{"compound": "MFM capacitor of tetragonal (P4mm) KNbO₃ (001) with its VN(001) top and bottom electrodes shorted", "system": "16 cation planes thick, ending in NbO2 below and KO above, rock-salt VN strained to fit the film, started as one domain, polarized toward the top interface, polarity named as it started, planes counted from the interface that the polarization points away from", "method": "r2SCAN+rVV10", "remark": "not checked against measurements; the film split into two opposed domains, so its polarization and field are only means", "out-of-plane polar cation–anion displacement δz in cation plane 1 [Å]": 0.27, "out-of-plane polar cation–anion displacement δz in cation plane 2 [Å]": 0.15, "out-of-plane polar cation–anion displacement δz in cation plane 3 [Å]": 0.19, "out-of-plane polar cation–anion displacement δz in cation plane 4 [Å]": 0.10, "out-of-plane polar cation–anion displacement δz in cation plane 5 [Å]": 0.13, "out-of-plane polar cation–anion displacement δz in cation plane 6 [Å]": 0.07}
{"compound": "*SiF₃N(CH₃)₂ → *N(CH₃)₂ + *SiF₃ on the Si-terminated (110) facet of Mo₅Si₃", "method": "rev-vdW-DF2", "remark": "this method missed its lab check; DFT didn't follow the whole path", "Ea from the adsorbed reactant [eV]": 0.32, "transition-state energy relative to the gas-phase reactant [eV]": -0.14}
{"compound": "low quartz (SiO₂)", "system": "S incorporated on the O sublattice neighboring C incorporated on the Si sublattice (SO–CSi), charge -1, spin 1/2, about C1 symmetry, nucleus: Si with 4 O at 1.60 to 1.62 Å, 2.92 Å from the atom with the most spin", "method": "HSE", "remark": "a lower, rearranged state exists; the isotropic part lacks core polarization", "isotropic ²⁹Si hyperfine parameter A_iso [MHz]": -33.4, "silicon-29 dipolar hyperfine coupling constant (A∥ − A_iso)/2 [MHz]": -3.06}
{"compound": "Ir(111) (clean surface)", "system": "ordered monolayer of the sulfonic acid C18H38O3S (R-SO3H → RSO3* + ½ H2, R = octadecyl), packing density 5.24 molecules/nm², 1 per supercell", "method": "rev-vdW-DF2", "remark": "this kind of calculation missed its lab check; such changes were mostly too negative", "change in work function after coating (Δφ) [eV]": -3.49}
{"compound": "amorphous In-Zn-O with In:Zn = 2:1", "system": "O atom (bonded to 3 In and 1 Zn at 2.09 to 2.33 Å), quenched sample no. 8, free of defects", "method": "LAK on r2SCAN geometries", "remark": "such values missed their lab check; a learned potential made the glass", "NQCC C_Q for ¹⁷O [MHz]": -2.86}
{"compound": "Cl on O's site in amorphous InGaZnO4 (cooled at 270 K/ps)", "system": "at an O site originally bonded to Zn at 1.87 Å, Zn at 1.98 Å, In at 2.08 Å, In at 2.22 Å", "method": "r²SCAN", "remark": "a learned potential made the glass; not checked against measurements; one site in one model; one of its charges may have a lower form; includes a lasting rearrangement of the glass", "E_CBM - E(+1/−1) [eV]": -0.91}
{"compound": "non-crystalline In–Ga–Zn oxide with [In]:[Ga]:[Zn] = 5:1:3", "system": "Zn atom (bonded to 5 O; 3.93 Å from the defect) at an O vacancy holding one H (charge -1; as H on metal; the missing O was bonded to 3 In and 1 Zn; nearest metals In at 2.0 Å, In at 2.0 Å, Zn at 2.3 Å, In at 2.5 Å and In at 3.7 Å)", "method": "r²SCAN", "remark": "not checked against measurements; a learned potential made the glass; it may ionize in a larger cell; metals trap two of the electrons, and in HSE06 such forms are almost never as stable as charge +1; without the cell's charged background, about 0.2 eV higher per unit of positive charge; with the core hole its sign may differ", "initial-state zinc 1s core-electron binding energy minus its mean value in the film without defects [eV]": -0.05, "initial-state Zn 1s core-level binding energy shift relative to the same atom in the defect-free structure [eV]": -0.03}
{"compound": "ZB InP", "system": "interstitial H neighboring S incorporated on the P sublattice (Hᵢ–S_P), charge 0, C3v symmetry, local vibrational mode: the highest of 4 found about its light atoms, mainly a stretch of In-H", "method": "r²SCAN", "remark": "the structure may be metastable in r2SCAN; rough, as the stretch pulls hard on its neighbours", "ω_harm [cm^-1]": 1335, "harmonic frequency calculated in the 64-atom host supercell with one k-point [cm^-1]": 1333, "ω_harm (defect H → D) [cm^-1]": 947}
{"compound": "amorphous HfO₂ with one added Fe atom", "system": "defect charge -1, energetically preferred site of each cell, arithmetic mean over cells", "method": "r²SCAN", "remark": "a learned potential made the glass; charge or spin leaves the guest in some cells", "Bader charge of Fe [e]": 0.40, "net spin magnetization [μB]": 2}
{"compound": "H-terminated Ge(110) (one H per surface Ge atom)", "system": "etch step (*Ge)(*GeH)GeF2 + HF(g) + H2O(g) → (*GeH)GeF3 + *GeH + H2O(g) (HF breaking the Ge-Ge back bond, with H2O as the proton's relay; once the site has reacted with 1 HF), cell area 1.36 nm²", "method": "RPBE//r2SCAN+rVV10", "remark": "not checked against measurements; a better way to the gas may need less; other bonds change too", "desorption energy of the gas-phase product [eV]": 0.06}
{"compound": "Si(100)-(2×1):Br with one Br per dimer Si atom", "system": "one impact of a neutral 50 eV Ar atom, incident at 55° from the normal, on a line that passes 1.80 Å from Br 2.1 Å above the top and 1.84 Å from Br 2.1 Å above the top, slab at 0 K", "method": "r2SCAN molecular dynamics", "remark": "not checked against measurements; one trajectory, not a mean", "KE of reflected Ar [eV]": 13.93, "percentage of initial kinetic energy retained by the reflected argon [%]": 27.9, "outgoing angle of the reflected argon atom with respect to the surface normal [degrees]": 58, "angle between the incoming and outgoing velocity vectors of the reflected argon [degrees]": 67}
{"compound": "reaction Co(CO)3(NO)(g) + O3(g) → Co(s) + 3 CO2(g) + NO(g)", "method": "rev-vdW-DF2", "remark": "this method missed its lab check, putting depositions too far uphill", "ΔE_elec of reaction [eV]": -7.03, "reaction free energy at 200 °C with each gas at 1 bar [eV]": -8.04, "reaction free energy at 300 °C with each gas at 1 bar [eV]": -8.26, "reaction free energy at 400 °C with each gas at 1 bar [eV]": -8.47}
{"compound": "rutile SnO₂", "system": "Hg incorporated on the Sn sublattice (HgSn), charge 0, spin 1, about D2h symmetry, nucleus: O with 3 Sn at 2.06 to 2.07 Å, 4.68 Å from the atom with the most spin, mean of 2 alike", "method": "DD-PBE0 on HSE06 geometries", "isotropic ¹⁷O HFCC [MHz]": -4.71, "¹⁷O anisotropic HFCC A_aniso (A∥ = A_iso + 2A_aniso) [MHz]": -2.35, "¹⁷O nuclear quadrupole coupling e²Qq/h [MHz]": 6.72, "net unpaired spin inside the atomic Voronoi polyhedron [electrons]": 0.026}
{"compound": "dissociation of adsorbed CH₃I into CH₃* and I* on Al-terminated Ni₂Al₃(101̄1)", "method": "optB88-vdW//rev-vdW-DF2", "remark": "not checked against measurements", "ΔE_rxn (species adsorbed separately) [eV]": -2.44}
{"compound": "ferroelectric orthorhombic HfO₂", "system": "Zr incorporated on the Hf sublattice neighboring Ti incorporated on the Hf sublattice (ZrHf–TiHf), spin-1 center in the -2 charge state, symmetry close to C1", "method": "r2SCAN on HSE06 geometries", "remark": "the electron may be partly the host's own", "sum of Hf atomic spin populations [electrons]": 0.14, "sum of O atomic spin populations [electrons]": 0.27, "sum of Ti atomic spin populations [electrons]": 1.57, "sum of Zr atomic spin populations [electrons]": 0.02}
{"compound": "alpha-Al2O3", "space_group": "R-3c", "system": "Si on Al's site, net spin 1 μB at charge 0 and 0 μB at charge -1, in a metastable form at charge -1", "method": "DD-r2SCAN", "remark": "one charge is never the lowest (negative U)", "E(0/−1) - E_VBM [eV]": 8.17, "E_CBM - E(0/−1) [eV]": 1.98}